| Crystal | Symmetry | System | Method | Remark | Result |
|---|---|---|---|---|---|
| Ag<sub>3</sub>SbO<sub>4</sub> | No. 161 | - | r2SCAN | - | cell volume per atom 15 A^3/atom |
| Sc<sub>3</sub>Ni<sub>2</sub>Zn | No. 123 | - | HISS | - | calculated band-gap energy 0.0 eV |
| Zr2SiP3 | P-4m2 | - | TM | - | calculated band-gap energy 0.0 eV |
| PdPbF<sub>6</sub> | No. 148 | - | AM05 | - | mean clamped-ion dielectric constant 3.808; direction-averaged n(0) 1.951 |
| Sr<sub>4</sub>P<sub>3</sub>N | No. 8 | - | PBEsol | - | ΔE<sub>f</sub> -0.8 eV atom⁻¹ |
| CaAuInGa | No. 12 | at p = 1.5 GPa | r2SCAN | - | DOS near E<sub>F</sub> (about ±0.2 eV) 0.289 states/eV per atom |
| LiHf<sub>2</sub>N<sub>3</sub> | No. 164 | - | mBEEF | - | cell volume per atom 11 A^3/atom |
| ZrPtZnIn | No. 44 | - | r2SCAN | - | cell length a 4.651 Å; lattice parameter b 4.651 Å; lattice parameter c 6.615 Å; theoretical density 10.83 g/cm³; ⟨d<sub>NN</sub>⟩ 2.853 Å; mean bond length at the Pt site for 8-fold coordination 2.854 Å |
| Ag2PbO2 | C2/c | -2.4% biaxial strain in the (010) plane | r2SCAN | - | calculated direct band gap 1.868 eV |
| ZrSeHCl | No. 160 | - | r²SCAN+D3(BJ) | - | cell volume per atom 18 A^3/atom |
| Sc<sub>2</sub>Ag<sub>2</sub>C | No. 166 | - | PET-OMat-S (machine-learned potential) | - | cell volume per atom 18 A^3/atom |
| BaTa<sub>2</sub>P<sub>2</sub> | No. 139 | - | PET-OMat-S (machine-learned potential) | without LO-TO splitting | maximum zone-center phonon frequency (no LO-TO splitting) 304 cm^-1 |